First-principles data

1. Mg12As6BiP [R-3m, rhombohedral]: PET-OMAD-S (machine-learned potential) mean atomic volume 24.0 Å³/atom
2. LaY2AlO6 [R3, rhombohedral]: r2SCAN meta-GGA calculated widest gap in the density of states around E_F 4.652 eV, calculated energy separation between the highest filled and lowest empty states 4.652 eV
3. aluminium oxide, (0001)-cut slab, about 9 Å thick, with In for the outermost Al: HSE06 hybrid DFT EA 2.07 eV
4. ordered BaI1.25Cl0.75 [Pm, monoclinic]: r2SCAN meta-GGA Hill-averaged shear modulus G_H 10.71 GPa, E_Hill 28.05 GPa, maximum zone-centre vibrational frequency of the computational cell 174.8 1/cm, Poisson's ratio (Voigt–Reuss–Hill average) 0.309, longitudinal sound velocity v_l (polycrystalline) 2.894 km s⁻¹, speed of sound (shear waves, polycrystal) 1.521 km s⁻¹